crystal; symmetry; case; method; remark; result
tetragonal TaMoIr2; P4/mmm; Pt_Ir, 1 out of 16; PBEsol; -; DOS near EF (about ±0.4 eV) 0.736 states/eV per atom
orthorhombic Hf4NbMoC6; Amm2; -; PBEsol; -; DOS near EF (about ±0.4 eV) 0.423 states/eV per atom
tetragonal Cs2RuCl2Br4; I4/mmm; H_i^0, 36-atom host supercell; PBEsol; -; "DOS near EF (about ±0.4 eV) 0.456 states/eV per atom; spin polarization ratio near the Fermi energy -83.88 %; net magnetic moment of the simulation cell (spin only) 7 Bohr magnetons; maximum site-projected spin moment 1.228 Bohr magnetons"
monoclinic Pd5AuIn6; P2/m; Au_Pd^0 (site 1 of 3), 24-atom host supercell; r2SCAN-L; doubtful; DOS near EF (about ±0.4 eV) 0.313 states/eV per atom
tetragonal La2NiCdSb4; P-4m2; Ni_Sb^0 (site 2 of 3), 32-atom host supercell; r²SCAN; -; DOS near EF (about ±0.4 eV) 0.513 states/eV per atom
hexagonal YPtAs; P63/mmc; -; optPBE-vdW; -; DOS near EF (about ±0.4 eV) 0.265 states/eV per atom
orthorhombic Sc2CuAuGa2; Pmc21; -; TM; -; DOS near EF (about ±0.4 eV) 0.539 states/eV per atom
Ba2IrGaN; P4/mmm; O substituting for N, 25% O; LDA; -; DOS near EF (about ±0.4 eV) 0.566 states/eV per atom
WTlOBr4; P-1; -; r²SCAN; -; DOS near EF (about ±0.4 eV) 0.569 states/eV per atom
Zr4NiZn3; P4/mmm; Cu substituting for Zn (site 2 of 2), 1 in 12; r²SCAN; -; DOS near EF (about ±0.4 eV) 0.768 states/eV per atom
tetragonal RuPt4Pd; P4/mmm; Pd_Ru^0, 54-atom host supercell; r²SCAN; -; DOS near EF (about ±0.4 eV) 1.284 states/eV per atom
tetragonal YMn2Si2; I4/mmm; Mo_Mn, 1 out of 10; optB86b-vdW+SOC; -; "DOS near EF (about ±0.4 eV) 0.611 states/eV per atom; net magnetic moment of the simulation cell (spin only) 15.08 Bohr magnetons; maximum site-projected spin moment 1.783 Bohr magnetons; highest atom-resolved orbital moment mL in absolute value 0.033 Bohr magnetons"
triclinic Sr2ZnGeN; P-1; V_Zn^0, 30-atom host supercell; r2SCAN+SOC; -; DOS near EF (about ±0.4 eV) 0.178 states/eV per atom
hexagonal tungsten carbide; -; Lu_W, 1 out of 18; v2-sregTM; doubtful: the average over energy may be far from the value at the Fermi level itself, and can even change the other way; DOS near EF (about ±0.4 eV) 0.316 states/eV per atom
W2TiMoTe8; Pmm2; In substituting for Ti, 1 in 4; rVV10; -; DOS near EF (about ±0.4 eV) 0.445 states/eV per atom
tetragonal CoNiCu3Al5; P4mm; -; r²SCAN; -; "DOS near EF (about ±0.4 eV) 0.202 states/eV per atom; spin polarization ratio near the Fermi energy 8.95 %; maximum site-projected spin moment 0.859 Bohr magnetons"